Computed values

## ZnSiAsP in Cc, no. 9
r2SCAN shifted to the HSE06 gap results
calculated absorption threshold measured from the band-gap energy: 0.97 eV
threshold energy for direct absorption of 10 per micrometer: 3.06 eV
589 nm absorption coefficient due to k-conserving transitions: 0.012 per μm
ideal solar cell efficiency for a 0.5 μm thick absorber with direct absorption only: 5.1 %

## Na4Pa3NpN8 (sodium protactinium neptunium nitride) in R-3m, no. 166
DFT-r2SCAN results
effective mass of conduction electrons within the a–b plane: 4.7 m_0
electron effective mass m_e* along the c direction: 23 m_0

## RuI3Br in P2_1/m, no. 11
r2SCAN+rVV10 results
abs(m_spin) on Ru (SOC): 1.06 μB

## Nb-Zn-Sn compound Nb12Zn3Sn in Pmmm, no. 47
DFT-r2SCAN results
450 nm reflectance: 57 %
550 nm reflectance: 59 %
633 nm reflectance: 63 %
650 nm reflectance: 63 %

## Mg5Ag4Zn2 in P-1
DFT-r2SCAN results
stiffness coefficient c24: 14.9 GPa
stiffness coefficient c25: -0.2 GPa
stiffness coefficient c26: -0.3 GPa
stiffness coefficient c34: -29.1 GPa
stiffness coefficient c35: 0.6 GPa
stiffness coefficient c36: -0.3 GPa

## Sc-Ag-Ga compound ScAgGa2 in Pnma, no. 62
DFT-r2SCAN results
average Bader volume per Sc atom: 12.2 Å³
average Bader volume per Ag atom: 20.7 Å³
average Bader volume per Ga atom: 18.5 Å³

## K2NiF5 in P4/mmm
r2SCAN+U results
average QTAIM charge of K: 0.91 e
average QTAIM charge of Ni: 1.71 e
average QTAIM charge of F: -0.71 e

## RhIrZnIn in F-43m
DFT-r2SCAN results
ε′(633 nm): 0.03
absorptive part ε_2 of the complex permittivity for 633 nm light: 18

## Sr-Zn-Sn compound Sr8ZnSn2 in C2/m, no. 12
DFT-r2SCAN results
Sr 4d contribution to N(E_F) in states per eV per Sr atom: 0.37
Zn 3d contribution to N(E_F) in states per eV per Zn atom: 0.004
Sn 5s contribution to N(E_F) in states per eV per Sn atom: 0.010
Sn 5p contribution to N(E_F) in states per eV per Sn atom: 0.12

## TaNi3 in P21/m
DFT-r2SCAN results
shear modulus: 97.0 GPa
E-modulus: 257 GPa
lateral contraction ratio ν: 0.32
density: 12.4 g/cm3
bulk modulus: 244 GPa
universal anisotropy index A^U: 0.36

## Y7RhBr12 (yttrium rhodium bromide) in R-3, no. 148
r2SCAN with spin–orbit coupling results
r2SCAN band gap with spin-orbit coupling: 0.17 eV

## La2Pd4AuAs3 (lanthanum palladium gold arsenide) in P-4m2, no. 115
DFT-r2SCAN results
CIELAB lightness L*: 72
CIELAB a*: -1
b* (CIELAB color): 0.00
C* (CIELAB color): 1

## YbCuSb2 in P4/nmm
DFT-r2SCAN results
intraband plasma frequency: 3.94 eV
rms band velocity at the Fermi level: 4.86 ×10⁵ m/s
λ × ρ_0: 16.6 ×10⁻¹⁶ Ω m²
minimum plasma frequency: 2.55 eV
maximum plasma frequency: 4.48 eV
ρλ product along the best axis: 13.3 ×10⁻¹⁶ Ω m²

## Cr-Rh-Zn compound CrRh5Zn4 in P4/mmm, no. 123
DFT-r2SCAN results
heat of formation: -0.39 eV atom⁻¹

## La-Y-Sn compound La3YSn12 in P4/mmm, no. 123
DFT-r2SCAN results
EFG V_zz (Y): -1.48 ×10²¹ V/m²
yttrium electric field gradient (EFG) asymmetry parameter: 0.00

## Nb4NiC2 (niobium nickel carbide) in Cmcm, no. 63
DFT-r2SCAN results
D(E_F): 0.59 per eV per atom

## Rb2CeCuCl8 (rubidium cerium copper chloride) in P-1, no. 2
r2SCAN+rVV10 results
heat of formation: -1.92 eV atom⁻¹

## half-Heusler MnRhSb
DFT-r2SCAN results
nearest-neighbour Mn–Rh distance: 2.64 Å
nearest-neighbour Rh–Sb distance: 2.64 Å

## Cu5O2(AsO4)2 in P-1, no. 2
DFT-r2SCAN results
average Bader volume per Cu atom: 10.2 Å³
average Bader volume per As atom: 7.7 Å³
average Bader volume per O atom: 13.0 Å³

## La2Cu4AlSi3 (lanthanum copper aluminum silicide) in P-4m2, no. 115
DFT-r2SCAN results
heat of formation: -0.56 eV atom⁻¹

## K6Hg2O in Fm-3m
DFT-r2SCAN results
3p orbital population per K atom (occupied states): 5.9
occupied K 3p band center relative to the Fermi level: -15.45 eV
5d orbital population per Hg atom (occupied states): 10
occupied Hg 5d band center relative to the Fermi level: -7.55 eV
2p orbital population per O atom (occupied states): 5.4
occupied O 2p band center relative to the Fermi level: -1.94 eV

## ZrTa2N in P4/nmm
DFT-r2SCAN results
average Bader volume per Zr atom: 12.7 Å³
average Bader volume per Ta atom: 18.3 Å³
average Bader volume per N atom: 12.3 Å³

## Ca-Pt compound Ca3Pt in Pnma, no. 62
DFT-r2SCAN results
DOS(E_F) (with SOC): 0.56 per eV per atom
cohesion energy calculated with SO coupling: 3.47 eV atom⁻¹

## Sc-Mg-Ag compound Sc3Mg3Ag2 in Pmmm, no. 47
DFT-r2SCAN results
average QTAIM charge of Sc: 1.27 e
average QTAIM charge of Ag: -2.50 e

## Zr2PtGe2 in P4/mbm
DFT-r2SCAN results
CIELAB lightness L*: 74
CIELAB a*: 0.00
b* (CIELAB color): 2
C* (CIELAB color): 2

## Na2YCl5 in Cmcm
r2SCAN+rVV10 results
calculated energy band gap: 5.02 eV

## DyPt2Ge2 in P4/nmm
DFT-r2SCAN results
intraband plasma frequency: 4.78 eV
rms band velocity at the Fermi level: 5.50 ×10⁵ m/s
λ × ρ_0: 12.7 ×10⁻¹⁶ Ω m²
minimum plasma frequency: 3.34 eV
maximum plasma frequency: 5.36 eV
ρλ product along the best axis: 10.2 ×10⁻¹⁶ Ω m²

## Mg2Au3Ga in P-3m1
DFT-r2SCAN results
average Bader volume per Mg atom: 5.6 Å³
average Bader volume per Au atom: 25.8 Å³
average Bader volume per Ga atom: 14.3 Å³

## Ca-Mg-Sn compound Ca2MgSn9 in P4/mmm, no. 123
DFT-r2SCAN results
nearest-neighbour Mg–Sn distance: 3.26 Å
nearest-neighbour Sn–Sn distance: 3.26 Å
nearest-neighbour Ca–Sn distance: 3.34 Å

## LiBaGaF6 (lithium barium gallium fluoride) in P312, no. 149
DFT-HSE06 results
calculated minimum direct band gap: 8.76 eV
calculated E_gap with SO coupling: 8.66 eV

## ZrPd5As (zirconium palladium arsenide) in P4/mmm, no. 123
DFT-r2SCAN results
remark: metallic, and in good metals electrons carry most of the heat
κ_e (Wiedemann–Franz, 300 K): 24 W m-1 K-1
bulk-to-shear modulus ratio: 3.24
longitudinal sound velocity v_L: 4.81 km/s
shear-wave speed c_s: 2.25 km/s
v_m: 2.53 km/s
Debye temperature (Θ_D): 297 K
minimum lattice thermal conductivity: 0.80 W m-1 K-1

## Y6RhS4 in Cmcm
DFT-r2SCAN results
net magnetization: 0.021 T
DOS spin polarization at E_F: 1 %